{"compound": "substrate-free HfO₂ film with a thickness of 8 cation layers, cut parallel to the (101) plane of the polar Pca21 crystal", "system": "polar axis along c, under -1.5% biaxial strain, 1 OH⁻ adsorbed on the positive surface and 1 H⁺ on the negative surface per 35 Å² cell", "method": "PBEsol on r2SCAN+rVV10 geometries", "remark": "not checked against measurements; sensitive to the arrangement of H", "vacuum level at the polarization's positive face minus that at its negative face [eV]": 0.10}
{"compound": "wurtzite GaN doped with Hf (18.8% of cation sites), charge-compensated by cation vacancies (6.25% of cation sites)", "system": "zero stress, single Ga₃₆Hf₉N₄₈ SQS, lowest-energy unconstrained switching path found, 48 f.u. reversed", "method": "r2SCAN meta-GGA", "remark": "not checked against measurements", "switching barrier [meV per formula unit]": 63.3}
{"compound": "the gas-phase oxidative addition Ru(dmbd)(CO)2 + CH3OH → RuH(CH3O)(dmbd)(CO)2", "system": "dmbd: 2,3-dimethylbutadiene", "method": "PW6B95-D3(BJ)//ωB97X-D3(BJ)", "remark": "the same calculation in ωB97M-V missed its lab check on activation energies; part of the path wasn't followed, so the barrier may be higher", "activation enthalpy at 298 K (from separated reactants, singlet path) [kJ/mol]": 89.1}
{"compound": "tetragonal (P42/nmc) Hf0.5Zr0.5O2 with uncompensated vacancies on 1.56% of the O sites", "system": "clamped to the polar phase's (111) plane at +2% biaxial strain, in its own lowest orientation, one quasi-random Hf16Zr16O63 cell", "method": "r2SCAN meta-GGA", "remark": "not checked against measurements; the tetragonal cell is distorted, and is tetragonal only on average", "computed band gap (counting any defect levels) [eV]": 1.56}
{"compound": "non-crystalline Ga₂O₃", "system": "O atom (bonded to 3 Ga; 3.14 Å from the defect) at interstitial H (charge +1; as a hydroxyl; nearest metals Ga at 2.4 Å, Ga at 2.5 Å, Ga at 2.6 Å, Ga at 2.7 Å and Ga at 3.2 Å)", "method": "HSE06 on r2SCAN geometries", "remark": "such values missed their lab check; a learned potential made the glass", "quadrupole coupling C_Q of ¹⁷O [MHz]": 6.35}
{"compound": "Au cluster with 6 atoms on Cu(100)", "system": "minimum-energy configuration found, non-reacted with the surface", "method": "DFT (PBEsol)", "remark": "the same calculation in r2SCAN+rVV10 missed its lab check; a larger cell may hold a lower, longer shape", "binding energy per atom against isolated adatoms (positive if bound) [eV]": 0.15, "energy to detach one atom as an isolated adatom [eV]": 0.11, "energy per atom relative to the bulk metal [eV]": -0.07, "binding energy per atom against free atoms (positive if bound) [eV]": 3.80, "energy to split into adsorbed clusters of 4 and 2 atoms [eV]": 0.18, "energy to split into adsorbed clusters of 3 and 3 atoms [eV]": 0.00}
{"compound": "the reaction AlH(CH3)I* → Al(CH3)I* + H* on Al/Sc-terminated Al3Sc(111)", "method": "RPBE//rev-vdW-DF2", "remark": "this method puts whole depositions too far uphill", "reaction energy (each species adsorbed separately) [eV]": -0.38}
{"compound": "amorphous In-Ga-Zn oxide (In:Ga:Zn = 3:1:2)", "system": "96 O atoms, defect-free, quenched sample 7", "method": "r2SCAN meta-GGA", "remark": "not checked against measurements; a learned potential made the glass", "standard deviation over atoms of the initial-state O 1s shift [eV]": 0.31, "lowest initial-state O 1s binding-energy shift (relative to their mean) [eV]": -0.73, "highest initial-state O 1s binding-energy shift (relative to their mean) [eV]": 0.93}
{"compound": "the aqueous oxidation of the Si-Si bond of SiH2-Si on an edge of a ten-atom cage cut from silicon and capped with H, as on a (100) face (a cluster model of silicon) by peracetic acid", "system": "3 further explicit waters, etchant at 1 mol/L, one-step oxidation", "method": "B3LYP-D4/C-PCM", "remark": "this method missed its lab check", "Gibbs energy rise at 25 °C (between the two points that set ωB97M-V's barrier) [kJ/mol]": 113.2}
{"compound": "acac* → CH₃CCHC(CH₃)O* + O* reaction on aluminum/rhodium-terminated RhAl(110)", "system": "acac: acetylacetonate", "method": "r2SCAN+rVV10//rev-vdW-DF2", "remark": "the same calculation in rev-vdW-DF2 missed its lab check", "activation barrier from the adsorbed reactant [eV]": 0.42}
{"compound": "short-circuited WN(0001)/HfO₂(111)/WN(0001) capacitor with a polar Pca2_1 film and W-terminated electrodes", "system": "sharp-interface monodomain model, 6 cation planes, WN (NiAs prototype) strained to the film's in-plane cell, cubic fluorite reference for P", "method": "LDA on r2SCAN+rVV10 geometries", "remark": "the same calculation in HSE06 missed its lab check; the electrode is strained by up to 5.0%", "electron barrier (interface that the polarization points away from) [eV]": 1.31, "electron barrier (interface that the polarization points toward) [eV]": 1.96, "hole barrier (interface that the polarization points away from) [eV]": 2.97, "hole barrier (interface that the polarization points toward) [eV]": 2.31}
{"compound": "a-In–Ga–Zn–O with cation ratio In:Ga:Zn = 1:1:2", "system": "Ga atom (bonded to 4 O at 1.80 to 1.89 Å), pristine structure from quench run 5", "method": "r2SCAN meta-GGA", "remark": "such values missed their lab check; a learned potential made the glass; the sign means little, as η is near 1", "quadrupole coupling C_Q of ⁷¹Ga [MHz]": -14.9, "field-gradient asymmetry η": 0.91}